r2SCAN meta-GGA predicts that monoclinic BaCsO$_{20}$Rb$_5$Si$_8$ in Cm, #8 has a density of 3.51 g/cm³, an energy above competing phases of 49 meV/atom and a cohesive energy of 5.66 eV/atom.
r2SCAN+U predicts that normal spinel magnesium orthotitanate has a density of 3.62 g/cm³ and an energy above competing phases of 5 meV/atom. Experimentally, Mg2TiO4 (Fd-3m) has a density of 3.52 g/cm³ (single crystal, synthetic octahedral crystals, specific gravity).
r2SCAN meta-GGA gives chalcopyrite zinc silicon phosphide in I-42d, #122 a density of 3.41 g/cm³, an energy above competing phases of -156 meV/atom and a cohesive energy of 3.63 eV/atom. As measured, it has a density of 3.39 g/cm³ (X-ray).
DFT (PBEsol) gives cubic GeN$_4$Si$_2$ in Fd-3m, #227 a density of 4.99 g/cm³ and an energy above competing phases of 16 meV/atom.